DFT results

MnAlBr₆ (C2/m); r2SCAN+U+rVV10; manganese electric field gradient (V_zz) -2.90 ×10²¹ V/m²; quadrupole asymmetry parameter for manganese 0.01; magnitude of the Mn quadrupole coupling constant 23.1 MHz; frequency of the uppermost Mn NQR line 6.94 MHz; aluminum electric field gradient (V_zz) -1.71 ×10²¹ V/m²; quadrupole asymmetry parameter for aluminum 0.20
RhGa12Al6 (P-1); r2SCAN; rhodium electric field gradient (V_zz) 2.32 ×10²¹ V/m²; quadrupole asymmetry parameter for rhodium 0.91
Ce₅N₄F (C2/m); r2SCAN; fluorine electric field gradient (V_zz) -0.19 ×10²¹ V/m²; quadrupole asymmetry parameter for fluorine 0.25
Ag3InF8 (P1); r2SCAN; indium electric field gradient (V_zz) -9.75 ×10²¹ V/m²; quadrupole asymmetry parameter for indium 0.10; magnitude of the In quadrupole coupling constant 182 MHz; frequency of the uppermost In NQR line 30.3 MHz
SrRhAuGa₂ (P4/nmm); r2SCAN; strontium electric field gradient (V_zz) -0.10 ×10²¹ V/m²; quadrupole asymmetry parameter for strontium 0.00; magnitude of the Sr quadrupole coupling constant 0.739 MHz; frequency of the uppermost Sr NQR line 0.123 MHz; rhodium electric field gradient (V_zz) 7.08 ×10²¹ V/m²; quadrupole asymmetry parameter for rhodium 0.00
LaRu₂Ga₂C (P4/mmm); r2SCAN; carbon electric field gradient (V_zz) 2.56 ×10²¹ V/m²; quadrupole asymmetry parameter for carbon 0.00
Zr₆Ir₂N (P2₁/c); r2SCAN; nitrogen electric field gradient (V_zz) 0.70 ×10²¹ V/m²; quadrupole asymmetry parameter for nitrogen 0.96; magnitude of the N quadrupole coupling constant 0.346 MHz; frequency of the uppermost N NQR line 0.343 MHz
La₄YSn₃ (I4/mcm); r2SCAN; lanthanum electric field gradient (V_zz) -10.2 ×10²¹ V/m²; quadrupole asymmetry parameter for lanthanum 0.58; magnitude of the La quadrupole coupling constant 50.8 MHz; frequency of the uppermost La NQR line 10.5 MHz; yttrium electric field gradient (V_zz) 3.28 ×10²¹ V/m²; quadrupole asymmetry parameter for yttrium 0.00
Rb₂KLuI₆ (Fm3̄m); r2SCAN+rVV10; rubidium electric field gradient (V_zz) 0.00 ×10²¹ V/m²; potassium electric field gradient (V_zz) 0.00 ×10²¹ V/m²; lutetium electric field gradient (V_zz) 0.00 ×10²¹ V/m²; iodine electric field gradient (V_zz) 12.5 ×10²¹ V/m²; quadrupole asymmetry parameter for iodine 0.00; magnitude of the I quadrupole coupling constant 207 MHz
NiMnSe₃ (R3̄); r2SCAN; nickel electric field gradient (V_zz) -0.43 ×10²¹ V/m²; quadrupole asymmetry parameter for nickel 0.00; magnitude of the Ni quadrupole coupling constant 1.68 MHz; frequency of the uppermost Ni NQR line 0.842 MHz; manganese electric field gradient (V_zz) 0.43 ×10²¹ V/m²; quadrupole asymmetry parameter for manganese 0.00
CaZn₂Si₂ (I4/mmm); r2SCAN; calcium electric field gradient (V_zz) 0.93 ×10²¹ V/m²; quadrupole asymmetry parameter for calcium 0.00; magnitude of the Ca quadrupole coupling constant 0.917 MHz; frequency of the uppermost Ca NQR line 0.196 MHz; zinc electric field gradient (V_zz) -2.64 ×10²¹ V/m²; quadrupole asymmetry parameter for zinc 0.00
Ni4Ga3Al (R3); r2SCAN; gallium electric field gradient (V_zz) -6.13 ×10²¹ V/m²; quadrupole asymmetry parameter for gallium 0.15; magnitude of the Ga quadrupole coupling constant 25.3 MHz; frequency of the uppermost Ga NQR line 12.7 MHz; aluminum electric field gradient (V_zz) -2.14 ×10²¹ V/m²; quadrupole asymmetry parameter for aluminum 0.00
V13Mn2 (P-1); r2SCAN; manganese electric field gradient (V_zz) -0.97 ×10²¹ V/m²; quadrupole asymmetry parameter for manganese 0.84; magnitude of the Mn quadrupole coupling constant 7.77 MHz; frequency of the uppermost Mn NQR line 2.11 MHz
C₁₈H₁₆N₂ (P2₁/c); r2SCAN+rVV10; nitrogen electric field gradient (V_zz) -6.81 ×10²¹ V/m²; quadrupole asymmetry parameter for nitrogen 0.10; magnitude of the N quadrupole coupling constant 3.37 MHz; frequency of the uppermost N NQR line 2.61 MHz
CuHgF₄ (I4/mcm); r2SCAN+U; copper electric field gradient (V_zz) -16.7 ×10²¹ V/m²; quadrupole asymmetry parameter for copper 0.06; magnitude of the Cu quadrupole coupling constant 88.8 MHz; frequency of the uppermost Cu NQR line 44.4 MHz; fluorine electric field gradient (V_zz) -7.95 ×10²¹ V/m²; quadrupole asymmetry parameter for fluorine 0.88
Pd3S (I-4); r2SCAN; sulfur electric field gradient (V_zz) -1.70 ×10²¹ V/m²; quadrupole asymmetry parameter for sulfur 0.86; magnitude of the S quadrupole coupling constant 2.85 MHz; frequency of the uppermost S NQR line 1.59 MHz
LaScMg₂ (P4/mmm); r2SCAN; lanthanum electric field gradient (V_zz) -12.2 ×10²¹ V/m²; quadrupole asymmetry parameter for lanthanum 0.00; magnitude of the La quadrupole coupling constant 60.7 MHz; frequency of the uppermost La NQR line 13.0 MHz; scandium electric field gradient (V_zz) 1.29 ×10²¹ V/m²; quadrupole asymmetry parameter for scandium 0.00
Ba₂Pd₄In₃Bi (P4̄m2); r2SCAN; barium electric field gradient (V_zz) -1.21 ×10²¹ V/m²; quadrupole asymmetry parameter for barium 0.09; magnitude of the Ba quadrupole coupling constant 6.91 MHz; frequency of the uppermost Ba NQR line 3.46 MHz; bismuth electric field gradient (V_zz) -31.2 ×10²¹ V/m²; quadrupole asymmetry parameter for bismuth 0.00
C₁₇H₁₅NO₅ (P1̄); r2SCAN+rVV10; nitrogen electric field gradient (V_zz) -2.46 ×10²¹ V/m²; quadrupole asymmetry parameter for nitrogen 0.21; magnitude of the N quadrupole coupling constant 1.21 MHz; frequency of the uppermost N NQR line 0.975 MHz
KPrCr₂O₈ (P3̄m1); r2SCAN; potassium electric field gradient (V_zz) -1.62 ×10²¹ V/m²; quadrupole asymmetry parameter for potassium 0.00; magnitude of the K quadrupole coupling constant 2.37 MHz; frequency of the uppermost K NQR line 1.18 MHz; chromium electric field gradient (V_zz) -0.80 ×10²¹ V/m²; quadrupole asymmetry parameter for chromium 0.00
LaYSn (I4/mmm); r2SCAN; tin electric field gradient (V_zz) -2.50 ×10²¹ V/m²; quadrupole asymmetry parameter for tin 0.00
Li₄UTi₃S₈ (R3̄m); r2SCAN; titanium electric field gradient (V_zz) 4.06 ×10²¹ V/m²; quadrupole asymmetry parameter for titanium 0.22; magnitude of the Ti quadrupole coupling constant 24.2 MHz; frequency of the uppermost Ti NQR line 5.17 MHz
Ca₂La₂CuTi₃O₁₂ (P4/mmm); r2SCAN+U; calcium electric field gradient (V_zz) 1.57 ×10²¹ V/m²; quadrupole asymmetry parameter for calcium 0.00; magnitude of the Ca quadrupole coupling constant 1.55 MHz; frequency of the uppermost Ca NQR line 0.332 MHz; lanthanum electric field gradient (V_zz) 2.26 ×10²¹ V/m²; quadrupole asymmetry parameter for lanthanum 0.00
Sr2TeF2 (I4/mmm); r2SCAN; strontium electric field gradient (V_zz) 2.53 ×10²¹ V/m²; quadrupole asymmetry parameter for strontium 0.00; magnitude of the Sr quadrupole coupling constant 18.7 MHz; frequency of the uppermost Sr NQR line 3.12 MHz; tellurium electric field gradient (V_zz) 2.64 ×10²¹ V/m²; quadrupole asymmetry parameter for tellurium 0.00
VAu (C2/m); r2SCAN; vanadium electric field gradient (V_zz) 2.70 ×10²¹ V/m²; quadrupole asymmetry parameter for vanadium 0.28; magnitude of the V quadrupole coupling constant 3.40 MHz; frequency of the uppermost V NQR line 0.722 MHz
Cr₂PSe₆ (P3̄1m); r2SCAN+rVV10; chromium electric field gradient (V_zz) -0.60 ×10²¹ V/m²; quadrupole asymmetry parameter for chromium 0.57; magnitude of the Cr quadrupole coupling constant 2.19 MHz; frequency of the uppermost Cr NQR line 1.15 MHz; phosphorus electric field gradient (V_zz) 0.76 ×10²¹ V/m²; quadrupole asymmetry parameter for phosphorus 0.37
Ag₂TiV₂Te₆ (C2/m); r2SCAN+rVV10; silver electric field gradient (V_zz) -1.43 ×10²¹ V/m²; quadrupole asymmetry parameter for silver 0.93; titanium electric field gradient (V_zz) -2.37 ×10²¹ V/m²; quadrupole asymmetry parameter for titanium 0.93; magnitude of the Ti quadrupole coupling constant 14.1 MHz; frequency of the uppermost Ti NQR line 2.75 MHz
Cs₂HfTe₃ (Cmcm); r2SCAN+rVV10; cesium electric field gradient (V_zz) 6.05 ×10²¹ V/m²; quadrupole asymmetry parameter for cesium 0.65; magnitude of the Cs quadrupole coupling constant 0.502 MHz; frequency of the uppermost Cs NQR line 0.103 MHz; hafnium electric field gradient (V_zz) -8.35 ×10²¹ V/m²; quadrupole asymmetry parameter for hafnium 0.82
Cs3RbMo2O8 (P-3m1); r2SCAN; rubidium electric field gradient (V_zz) -5.55 ×10²¹ V/m²; quadrupole asymmetry parameter for rubidium 0.00; magnitude of the Rb quadrupole coupling constant 17.9 MHz; frequency of the uppermost Rb NQR line 8.95 MHz; molybdenum electric field gradient (V_zz) -2.96 ×10²¹ V/m²; quadrupole asymmetry parameter for molybdenum 0.00
Zr₄VN₄ (I4/m); r2SCAN; zirconium electric field gradient (V_zz) -2.79 ×10²¹ V/m²; quadrupole asymmetry parameter for zirconium 0.11; magnitude of the Zr quadrupole coupling constant 11.9 MHz; frequency of the uppermost Zr NQR line 3.55 MHz; vanadium electric field gradient (V_zz) -2.50 ×10²¹ V/m²; quadrupole asymmetry parameter for vanadium 0.00
LaCuAsP (Imm2); r2SCAN; lanthanum electric field gradient (V_zz) 4.32 ×10²¹ V/m²; quadrupole asymmetry parameter for lanthanum 0.53; magnitude of the La quadrupole coupling constant 21.5 MHz; frequency of the uppermost La NQR line 4.48 MHz; copper electric field gradient (V_zz) -1.19 ×10²¹ V/m²; quadrupole asymmetry parameter for copper 0.29
Ti₂Pt₂In (P4₂/mnm); r2SCAN; indium electric field gradient (V_zz) 9.81 ×10²¹ V/m²; quadrupole asymmetry parameter for indium 0.00; magnitude of the In quadrupole coupling constant 183 MHz; frequency of the uppermost In NQR line 30.5 MHz